Computed values

formula  symmetry  case  theory  remark  energy relative to the ferromagnetic start [meV per Fe atom]
SbFeO3  R3c, No. 161  AFM, alternating (0001) planes  PBE+U  doubtful: it includes the strain energy of another functional's geometry  -945.5
SnFeGe  Ima2, No. 46  treated as non-magnetic  PBE+D2  doubtful: it includes the strain energy of another functional's geometry  185.2
RbFe2Bi2  I4/mmm, No. 139  treated as non-magnetic  PW91  doubtful: it includes the strain energy of another functional's geometry  478.4
L12 Fe3Pd  Pm-3m  no spin  DFT (PBE)  doubtful  360.5
W2Fe4ZnSn  R-3m, No. 166  treated as non-magnetic  DFT (PBE)  -  76.63
LuFe2O4  R-3m, No. 166  AFM, alternating (10-10) planes  optB88-vdW  doubtful: it includes the strain energy of another functional's geometry  -151.3
Fe3TlSe3  P63/m, No. 176  AFM, alternating (0001) planes  optB86b-vdW  doubtful: it includes the strain energy of another functional's geometry  128.8
BiFeO3  R3c  no spin  DFT (PBE)  doubtful: it includes the strain energy of another functional's geometry  417.1
NaFeF3  Cmcm, No. 63  treated as non-magnetic  PBE+U  doubtful: it includes the strain energy of another functional's geometry  2129
Ba2FeNbO6  Amm2, No. 38  treated as non-magnetic  DFT (PBE)  -  1004
Fe2BiAsO6  R3, No. 146  treated as non-magnetic  SCAN  doubtful: it includes the strain energy of another functional's geometry  731.5
CuAl2-type FeSn2  -  treated as non-magnetic  rSCAN  doubtful: it includes the strain energy of another functional's geometry  602.1
L10 PdFe  P4/mmm, No. 123  treated as non-magnetic  SCAN  doubtful: it includes the strain energy of another functional's geometry  1671
NaFeO2  R-3m, No. 166  treated as non-magnetic  rSCAN  doubtful: it includes the strain energy of another functional's geometry  200.9
Pb2FeNbO6  Pmm2, No. 25  AFM, alternating (010) planes  PBEsol+U  doubtful: it includes the strain energy of another functional's geometry  -73.90
BiPFe2O6  R3m, No. 160  treated as non-magnetic  r2SCAN meta-GGA  doubtful: it includes the strain energy of another functional's geometry  1060
BaSrFe4Se6  Amm2, No. 38  treated as non-magnetic  r2SCAN meta-GGA  doubtful: it includes the strain energy of another functional's geometry  933.3
D019 Fe3Sn  P63/mmc  no spin  MS2  doubtful: it includes the strain energy of another functional's geometry  746.9
Ruddlesden–Popper Sr2FeO3F  -  treated as non-magnetic  DFT (PBEsol)  -  550.2
ScBiFe2O6  R3, No. 146  AFM, alternating (0001) planes  LAK  doubtful: it includes the strain energy of another functional's geometry  -1086
FeGeSi  Ima2, No. 46  treated as non-magnetic  DFT (PBEsol)  -  71.03
SrLaFe2O6  P4/mmm, No. 123  treated as non-magnetic  WC  doubtful: it includes the strain energy of another functional's geometry  802.8
LaFe3Si2  P6/mmm, No. 191  AFM, alternating (0001) planes  DFT-LDA  doubtful: it includes the strain energy of another functional's geometry  -0.35
RbZrFeAs2  I-4m2  no spin  DFT-LDA  doubtful: it includes the strain energy of another functional's geometry  209.1